Calculations on LiBi2CuS4 in Cmcm with r²SCAN+rVV10 yield a V/N of 22.0 Å^3/atom. With r2SCAN, we obtain for Rb2NaOsO6 in Imm2 a calculated smallest direct gap of 1.42 eV. With r²SCAN0, we obtain for potassium lanthanum tetrafluoride in Pnma a calculated smallest direct gap of 10.71 eV, a mass density of 4.50 g/cm3 and an E_compound − E_competing phases of -40 meV/atom. With r2SCAN, we obtain for Ba2ScRuO6 in Fm-3m a mass density of 6.36 g/cm3, an E_compound − E_competing phases of -99 meV/atom and a cohesive energy per atom of 5.91 eV/atom. With r²SCANh, we obtain for NaLiGeF6 in R3 a calculated smallest direct gap of 8.58 eV, a mass density of 3.44 g/cm3 and an E_compound − E_competing phases of 33 meV/atom. With r2SCAN, we obtain for PaUO5 in Pmma a maximum on-site magnetic moment of 0.88 μ_B, a net magnetization of 0.00 T and an energy advantage of parallel spin alignment over the best alternative arrangement of -8 meV per magnetic atom. With PBEsol, we obtain for Cs3CoS3 in Cmcm a magnetic moment of 0.00 μ_B/atom. With r2SCAN, we obtain for HfNb4Be2P in I4/mcm a magnetic moment of 0.00 μ_B/atom. With r²SCAN+U, we obtain for Ba2CoMnO6 in C2/m a mass density of 6.27 g/cm3, an E_compound − E_competing phases of 41 meV/atom and a DOS at the Fermi level of 0.27 per eV per atom. With PBE, we obtain for Cs2HfTe3 in Ima2 a calculated smallest direct gap of 0.43 eV. With r²SCAN+U+rVV10, we obtain for MnVO4 in C2/m a mass density of 4.02 g/cm3 and an E_compound − E_competing phases of 31 meV/atom. With r²SCAN+D4, we obtain for P3O4F5 in Cm a mass density of 2.20 g/cm3 and an E_compound − E_competing phases of 43 meV/atom. With HSE06, we obtain for Rb2SeCl6 in Fm-3m a calculated energy gap of 3.22 eV. Calculations on ScZrAs4 in Pmn2_1 with r2SCAN yield a V/N of 19.1 Å^3/atom. With HSE06, we obtain for NaLi3(SO4)2 in P1 a V/N of 12.4 Å^3/atom. With HSE06, we obtain for lithium caesium sulphate in F-43m a calculated smallest direct gap of 7.07 eV.